Computed values

Q: What does TASK give for In2Al3N4Sb (R3m)?
A: The N(E) within ~0.2 eV of EF is 0.089 states/eV per atom.

Q: What does DFT (PBEsol) give for Cu4Sn (I4/m)?
A: The N(E) within ~0.2 eV of EF is 0.258 states/eV per atom.

Q: What does rev-vdW-DF2 give for Mg2Y2LuIn (P-3m1) ((0001) in-plane biaxial strain of -1.5%)?
A: The N(E) within ~0.2 eV of EF is 0.834 states/eV per atom.

Q: What does HISS give for NbAs (P4/nmm)?
A: The N(E) within ~0.2 eV of EF is 0.327 states/eV per atom and the ⟨vF⟩ is 4.519 10⁵ m/s.

Q: What does DFT (r2SCAN) give for L10 AuCu (P4/mmm)?
A: The N(E) within ~0.2 eV of EF is 0.289 states/eV per atom and the ⟨vF⟩ is 9.869 10⁵ m/s.

Q: What does optB86b-vdW give for Ta3Nb (Cmcm)?
A: The N(E) within ~0.2 eV of EF is 1.353 states/eV per atom.

Task: estimate the DFT (r2SCAN) result for TaTi2AlB (P4/mmm).
Answer: N(E) within ~0.2 eV of EF 0.533 states/eV per atom

Q: What does hybrid DFT (HSE06) give for SrPdCd4 (P-6m2)?
A: The N(E) within ~0.2 eV of EF is 0.435 states/eV per atom, the modulus of rigidity (Hill average) is 21.90 GPa, the Young's modulus E in the Hill approximation is 57.83 GPa, the elastic modulus C11 is 77.03 GPa, the elastic modulus C12 is 34.22 GPa and the elastic modulus C13 is 41.15 GPa.

Q: What does r2SCAN+D3(BJ) give for TaPtSe3Te (Cm) (-3.6% (100) biaxial strain, out-of-plane dimension fixed) (remark: doubtful: the average over energy may be far from the value at the Fermi level itself, and can even change the other way)?
A: The N(E) within ~0.2 eV of EF is 0.532 states/eV per atom.

Task: estimate the DFT (r2SCAN) result for BaCa2Ag (P4/mmm).
Answer: N(E) within ~0.2 eV of EF 1.008 states/eV per atom, ⟨vF⟩ 3.203 10⁵ m/s, direction-averaged Drude plasma frequency 3.319 eV, Drude plasma frequency for light polarized in the basal plane 3.393 eV, c-axis Drude plasma frequency 3.165 eV and ⟨ρλ⟩ (orientational average) 20.33 10⁻¹⁶ Ω m²

Task: estimate the OFR2 result for Ag2Sb (Fm-3m).
Answer: N(E) within ~0.2 eV of EF 0.387 states/eV per atom and ⟨vF⟩ 8.989 10⁵ m/s

Q: What does DFT (r2SCAN) give for LaY2Sn (P4mm)?
A: The N(E) within ~0.2 eV of EF is 0.862 states/eV per atom, the ⟨vF⟩ is 3.076 10⁵ m/s, the modulus of rigidity (Hill average) is 26.34 GPa, the Young's modulus E in the Hill approximation is 67.03 GPa, the direction-averaged Drude plasma frequency is 3.002 eV and the ⟨ρλ⟩ (orientational average) is 21.11 10⁻¹⁶ Ω m².